First-principles data

Zr3Sn (Fm-3m), neutral Zr-on-Sn antisite, 32-atom cell, Zr-rich
functional: PET-OMat-S (machine-learned potential)
E_form: 0.23 eV

monoclinic NbTaP2 (Cm, no. 8), V_P^{0} defect (site 6 of 6), 36-atom supercell, elemental reference states
functional: PBEsol
E_form: 4.49 eV

trigonal MoWS2Se2 (P3m1, no. 156), V_Se^{0} defect (site 4 of 4), 36-atom supercell, elemental reference states
functional: PBE+D3(BJ)
E_form: 2.86 eV

trigonal Mo3WS7Se (P3m1, no. 156), Mo_W^{0} defect, 48-atom supercell, elemental reference states
functional: optB88-vdW
remark: doubtful: it includes the strain energy of another functional's geometry
E_form: -0.10 eV

HP3-SiS2, V_Si^{0} defect, Si-rich environment, 24 atoms per supercell
functional: PBEsol
E_form: 4.55 eV

FeSi-type RuSi, Si_Ru^{0} defect, Si-rich environment, 32 atoms per supercell
functional: PW91
remark: doubtful: it includes the strain energy of another functional's geometry
E_form: 1.02 eV

MnP-type PdGe, V_Ge^{0} defect, Ge-rich environment, 32 atoms per supercell
functional: r²SCAN
E_form: 1.18 eV

Zr3O (P6322), neutral O vacancy, 24-atom cell, O-rich
functional: PBE
E_form: 5.67 eV

tetragonal RhThSi3 (I4mm, no. 107), V_Si^{0} defect (5-fold site), 25-atom supercell, elemental reference states
functional: PBEsol
E_form: 2.06 eV

rhombohedral AlGaP2 (R3m, no. 160), V_Ga^{0} defect, 28-atom supercell, elemental reference states
functional: SevenNet-0+D3(BJ) (machine-learned potential)
E_form: 2.92 eV

BiSbSeTe2, neutral Te-on-Sb antisite in a sheet, 20-atom cell, from the pure elements
functional: PET-OMat-S (machine-learned potential)
E_form: 1.00 eV

orthorhombic AlPt2Ti2As (Pmn21, no. 31), As_Al^{0} defect, 24-atom supercell, elemental reference states
functional: PBEsol
E_form: 0.28 eV

rhombohedral Ga2BiLaO6 (R3, no. 146), Bi_Ga^{0} defect (site 1 of 2), 30-atom supercell, elemental reference states
functional: SevenNet-0+D3(BJ) (machine-learned potential)
E_form: 3.39 eV

rhombohedral Zr2Hf3N5 (R-3m, no. 166), O_i^{0} defect, 40-atom supercell, elemental reference states
functional: MACE-MPA-0 (machine-learned potential)
E_form: -0.65 eV

B3 ZnO, V_Zn^{0} defect, O-rich environment, 32 atoms per supercell
functional: LDA
remark: doubtful: it includes the strain energy of another functional's geometry
E_form: 2.80 eV

antifluorite K2Te, V_Te^{0} defect, K-rich environment, 24 atoms per supercell
functional: PBE
E_form: 0.61 eV

In2Ga3Sb5 (C2), neutral In vacancy, 30-atom cell, from the pure elements
functional: PBE+D3
remark: doubtful: it includes the strain energy of another functional's geometry
E_form: 2.07 eV

Cd8SSeTe6 (Pmm2), neutral Te vacancy (site 3 of 3), 32-atom cell, from the pure elements
functional: PBE+D4
remark: doubtful: it includes the strain energy of another functional's geometry
E_form: 2.53 eV

monoclinic GeSi13 (Cm, no. 8), Ge_Si^{0} defect (site 3 of 13), Si-rich environment, 42 atoms per supercell
functional: PBEsol
E_form: 0.00 eV

W7Mo (P-4m2), neutral W-on-Mo antisite, 32-atom cell, Mo-rich
functional: PET-MAD-S 1.6 (machine-learned potential)
E_form: -0.16 eV

trigonal Al2InScN4 (P3m1, no. 156), V_Sc^{0} defect, 32-atom supercell, elemental reference states
functional: PBE
remark: doubtful
E_form: 9.53 eV

monoclinic HfSi7C8 (Pm, no. 6), Si_C^{0} defect (site 2 of 8), 32-atom supercell, elemental reference states
functional: r2SCAN+rVV10
remark: doubtful: it includes the strain energy of another functional's geometry
E_form: 4.27 eV

hexagonal AlAu2Mg (P63/mmc, no. 194), V_Al^{0} defect, 32-atom supercell, elemental reference states
functional: PBE
E_form: 1.33 eV

cubic Al2PtLi (Fm-3m, no. 225), V_Al^{0} defect, 32-atom supercell, elemental reference states
functional: PBEsol
remark: doubtful
E_form: 1.76 eV